Relaxed structures from a DFT study of RuH2(PF3)4 adsorbed on Ru(0001) precovered with 5.7 CO per nm²

They can include metastable forms and reference structures, such as a clean host or a free molecule. Learned potentials proposed many of the starting structures, and made any amorphous part.

A slab (C9F12H2O9P4Ru101), relaxed in rev-vdW-DF2 with the first 50 atoms held:
137
Lattice="13.5531 0 0 -6.7765 11.7373 0 0 0 27.5" pbc="T T F"
Ru 0 1.565 6
Ru 2.711 1.565 6
Ru 5.421 1.565 6
Ru 8.132 1.565 6
Ru 10.842 1.565 6
Ru -1.355 3.912 6
Ru 1.355 3.912 6
Ru 4.066 3.912 6
Ru 6.777 3.912 6
Ru 9.487 3.912 6
Ru -2.711 6.26 6
Ru 0 6.26 6
Ru 2.711 6.26 6
Ru 5.421 6.26 6
Ru 8.132 6.26 6
Ru -4.066 8.607 6
Ru -1.355 8.607 6
Ru 1.355 8.607 6
Ru 4.066 8.607 6
Ru 6.776 8.607 6
Ru -5.421 10.955 6
Ru -2.711 10.955 6
Ru 0 10.955 6
Ru 2.711 10.955 6
Ru 5.421 10.955 6
Ru 1.355 0.782 8.138
Ru 4.066 0.782 8.138
Ru 6.777 0.782 8.138
Ru 9.487 0.782 8.138
Ru 12.198 0.782 8.138
Ru 0 3.13 8.138
Ru 2.711 3.13 8.138
Ru 5.421 3.13 8.138
Ru 8.132 3.13 8.138
Ru 10.843 3.13 8.138
Ru -1.355 5.477 8.138
Ru 1.355 5.477 8.138
Ru 4.066 5.477 8.138
Ru 6.777 5.477 8.138
Ru 9.487 5.477 8.138
Ru -2.711 7.825 8.138
Ru 0 7.825 8.138
Ru 2.711 7.825 8.138
Ru 5.421 7.825 8.138
Ru 8.132 7.825 8.138
Ru -4.066 10.172 8.138
Ru -1.355 10.172 8.138
Ru 1.355 10.172 8.138
Ru 4.066 10.172 8.138
Ru 6.777 10.172 8.138
Ru 0.003 1.568 10.248
Ru 2.719 1.562 10.245
Ru 2.707 6.247 10.247
Ru 0.002 6.27 10.232
Ru 1.349 8.597 10.238
Ru -5.42 10.956 10.249
Ru 5.416 1.559 10.271
Ru 8.135 1.573 10.293
Ru 10.831 1.567 10.253
Ru -1.347 3.91 10.277
Ru 1.349 3.91 10.279
Ru 4.065 3.917 10.286
Ru 6.787 3.916 10.278
Ru 9.479 3.909 10.284
Ru 8.131 6.25 10.271
Ru -2.711 6.258 10.276
Ru 5.423 6.263 10.282
Ru -4.066 8.624 10.27
Ru -1.347 8.598 10.257
Ru 4.081 8.626 10.252
Ru 6.775 8.6 10.259
Ru -2.723 10.952 10.258
Ru 0.006 10.956 10.257
Ru 2.721 10.952 10.288
Ru 5.413 10.959 10.252
Ru 6.767 0.82 12.317
Ru -0.039 3.118 12.324
Ru 5.422 3.117 12.323
Ru 10.845 3.148 12.317
Ru 4.101 5.465 12.338
Ru 6.768 5.493 12.329
Ru 9.509 5.505 12.32
Ru -2.765 7.8 12.319
Ru 5.446 7.809 12.325
Ru 8.161 7.797 12.326
Ru 1.378 0.821 12.411
Ru 4.085 0.815 12.378
Ru 9.486 0.807 12.389
Ru 12.184 0.821 12.435
Ru 2.771 3.13 12.39
Ru 8.125 3.144 12.447
Ru -1.39 5.458 12.358
Ru 0.008 7.838 12.442
Ru 2.778 7.812 12.405
Ru 1.35 10.149 12.401
Ru 6.785 10.125 12.428
Ru -4.075 10.154 12.381
Ru 4.074 10.173 12.387
Ru 1.377 5.456 12.477
Ru -1.325 10.146 12.45
C -2.603 10.908 13.822
C 2.586 10.983 13.814
C 0.035 6.27 13.851
C 2.332 4.495 13.964
C -0.193 9.308 13.973
C 12.059 0.916 14.32
C 1.559 1.113 14.279
H 8.223 3.357 14.331
C 2.949 7.758 14.299
C 6.831 9.852 14.301
F 6.755 0.609 14.967
O -0.222 6.157 15.009
O -2.807 11.002 14.994
O 2.712 11 15
O 2.5 4.397 15.128
O -0.086 9.324 15.149
F 11.279 3.758 15.193
O 1.641 1.272 15.421
O 3.039 7.719 15.449
O 6.856 9.708 15.45
O 11.994 0.958 15.474
F 5.056 2.161 15.636
F 5.363 5.222 15.595
F -3.279 5.889 15.625
F 7.318 6.6 15.594
P 6.536 1.787 15.985
H 9.081 2.031 15.976
Ru 8.137 3.369 16.113
P 10.152 4.393 16.076
P 6.81 5.242 16.205
F 6.281 0.915 17.258
F 10.949 4.475 17.421
F 6.437 5.776 17.64
P 8.216 3.172 18.34
F 9.059 2.011 18.958
F 6.874 2.951 19.12
F 8.778 4.367 19.184
